According to PBEsol, Na substituting for Ti in NiAs-type TiSe (space group P63/mmc) (1 in 18) has a substitutional energy of 1.2 eV.
At the r2SCAN level, Au substituting for Cu in LaCu2Sb2Se2O4 (space group I4/mmm) (1 in 8) (remark: doubtful: it includes the strain energy of another functional's geometry) shows a substitutional energy of 0.9 eV.
According to BEEF-vdW, a P dopant on a Te site (P_Te) in MgTe (space group F-43m, no. 216) (1 in 16) (remark: doubtful: it includes the strain energy of another functional's geometry) has a substitutional energy of 2.0 eV.
At the r2SCAN level, an Al dopant on a Mg site (Al_Mg) (4-fold site) in MgV2O4 (space group R3m, no. 160) (1 in 4) shows a substitutional energy of -0.5 eV.
At the OFR2 level, an Os dopant on a Fe site (Os_Fe) in ScFeAl5 (space group P4/mmm, no. 123) (1 in 4) shows a substitutional energy of -0.5 eV.
According to PET-OMAD-S+D3(BJ) (machine-learned potential), a Sn dopant on an Al site (Sn_Al) (next to 4 As) in GaAl3P2As2 (space group P-4m2, no. 115) (1 in 12) has a substitutional energy of 0.8 eV.
At the HSE06 level, Cl substituting for N in Ba2PdCuN (space group P4/mmm) (1 in 6) shows a substitutional energy of -1.5 eV.
According to PBEsol, a Si dopant on a Ga site (Si_Ga) in Mg2RhGa (space group P6_3/mmc, no. 194) (1 in 8) has a substitutional energy of -0.4 eV.
At the r2SCAN level, a N dopant on a P site (N_P) (site 1 of 2) in GaAlPSb (space group Pm, no. 6) (1 in 8) shows a substitutional energy of 0.9 eV.
At the HSE06 level, a Nb dopant on a Ta site (Nb_Ta) (site 1 of 2) in TaIr3 (space group R-3m, no. 166) (1 in 12) shows a substitutional energy of 0.3 eV.
At the r2SCAN+rVV10 level, C substituting for Ge in MgLa2GeO6 (space group R-3) (1 in 4) shows a substitutional energy of 4.9 eV.
According to r2SCAN, Sb substituting for Ge (next to 1 Ge, 4 Hf and 4 Ta) in Hf2Ta3Ge4 (space group P21/c) (1 in 16) has a substitutional energy of 1.5 eV.
According to r2SCAN+D3(BJ)-ATM+SOC, Pd substituting for Ir (11-fold site) in Sc2Hf2Ir3 (space group R-3m) (1 in 21) (remark: doubtful: it includes the strain energy of another functional's geometry) has a substitutional energy of 0.9 eV.
At the r2SCAN+D3(BJ)-ATM level, K substituting for Rb (site 1 of 2) in Rb2Mo3As3 (space group P-6m2) (1 in 8) shows a substitutional energy of 0.1 eV.
At the PBEsol level, a Sb dopant on an Ir site (Sb_Ir) in Cs2IrClBr5 (space group I4mm, no. 107) (1 in 4) shows a substitutional energy of -1.4 eV.
At the LDA level, P substituting for Ge in SrMgGe (space group Pnma) (1 in 8) (remark: doubtful: it includes the strain energy of another functional's geometry) shows a substitutional energy of -0.4 eV.